First-principles data

Crystal  Symmetry  System  Method  Remark  Result
scheelite-type calcium molybdate  -  Pd_{Mo} defect, 1 out of 4  B1WC  -  theoretical ε(lowest unoccupied) − ε(highest occupied) 2.135 eV
ordered Ba0.5Sr0.5Te  P4/mmm  V_{Ba}^{×} defect, 32-atom simulation cell  PBEsol  doubtful: the moment doesn't fit the electron count, so bands are partly filled on this k-mesh  net spin magnetisation per cell 1.701 μ_B; largest atomic spin magnetic moment 0.111 μ_B
Ge5Si2C9  P1  Sn substituting for Ge (site 2 of 5), 1 in 15  vdW-DF3-opt1  -  near-Fermi-level density of states (DOS, window half-width ≈ 0.4 eV) 0.159 states/eV per atom
NbTa2Si3C6  P3m1  Ge_{C} defect (site 6 of 6), 1 out of 24  LDA  -  near-Fermi-level density of states (DOS, window half-width ≈ 0.4 eV) 0.239 states/eV per atom
Zn6Ag5Au  Cmmm  Ga_{Zn} defect (next to 6 Ag and 2 Au), 1 out of 18  r2SCAN  -  near-Fermi-level density of states (DOS, window half-width ≈ 0.4 eV) 0.229 states/eV per atom
CoTeBr  Pmmn  sheet, 1 layer  r2SCAN+rVV10  -  total magnetic moment per atom 0.04 μ_B/atom
Nb3Te  Pm-3n  Mn_{Nb} defect, 1 out of 24  HSE06  -  net spin magnetisation per cell 3.331 μ_B; largest atomic spin magnetic moment 3.980 μ_B
GaNi5Se8  I-4m2  P_{Se} defect (next to 1 Ga and 3 Ni), 1 out of 16  r2SCAN  -  lattice parameter a 7.119 Å; unit cell dimension c 10.06 Å; avg. dopant–NN distance (4 neighbors) 2.297 Å; relative change in mean atomic volume -1.218 %
Ir2CoPt  R3m  (11-20) surface, 8.1 Å film  r2SCAN  -  total magnetic moment per atom 0.63 μ_B/atom
LaY2Sc2  P4/mbm  (100) surface, 9.1 Å film  PET-OMat-S (machine-learned potential)  -  E_surf 0.79 J/m^2
ordered Lu2Zr1.5Ti0.5O7  R-3m  -  r2SCAN  doubtful: the cell and its end members may not have kept one structure  alloy formation enthalpy from the Fd-3m parent compounds Lu2Ti2O7 and Lu2Zr2O7 2.780 meV per atom
RuLa3  Pnma  Co_{Ru} defect, 1 out of 8  HSE12  -  near-Fermi-level density of states (DOS, window half-width ≈ 0.4 eV) 0.726 states/eV per atom
TaWN  P4/nmm  Nb substituting for Ta, 1 in 8  LDA  -  near-Fermi-level density of states (DOS, window half-width ≈ 0.4 eV) 0.271 states/eV per atom
Pt7Au2  P-31m  (10-10) surface, 8.4 Å film  EAM (force field)  -  E_surf 1.93 J/m^2
NpOSe  P4/nmm  -  PBEsol+U  doubtful  near-Fermi-level density of states (DOS, window half-width ≈ 0.4 eV) 0.826 states/eV per atom; DOS spin polarization near EF 66.11 %
CaAlSiO4F  C2/c  Sb substituting for Si, 1 in 4  r2SCAN  -  net spin magnetisation per cell 1 μ_B; largest atomic spin magnetic moment 0.219 μ_B
Mg2ZnV2O8  C2/m  -  HSE06  -  theoretical band gap 4.86 eV
(001) CoSeS surface  P213  d_slab = 8.3 Å  PBEsol  -  near-Fermi-level density of states (DOS, window half-width ≈ 0.2 eV) 0.520 states/eV per atom
FeMgLiO3  C2  Mn_{Fe} defect, 1 out of 8  r2SCAN  -  theoretical widest DOS gap near the Fermi level EF 0.963 eV; theoretical ε(lowest unoccupied) − ε(highest occupied) 0.963 eV
PtAgCu6  P4/mmm  -  r2SCAN-L  -  near-Fermi-level density of states (DOS, window half-width ≈ 0.4 eV) 0.276 states/eV per atom
(100) Mo6Ta surface  I4/mmm  d_slab = 6.3 Å  r2SCAN+SOC  doubtful: it includes the strain energy of another functional's geometry  E_surf 3.55 J/m^2
(11-20) Sn2Pd3Mg2 surface  R3m  d_slab = 6.7 Å  HSE06  doubtful: it includes the strain energy of another functional's geometry  E_surf 1.01 J/m^2
AlCuCaBa  R3m  V_{Al}^{×} defect, supercell size: 28 atoms, reference: pure elements  TM  doubtful: it includes the strain energy of another functional's geometry  formation enthalpy 1.08 eV
(001) Au5Pd4 surface  Immm  d_slab = 11.9 Å  HSE06  -  work function 5.14 eV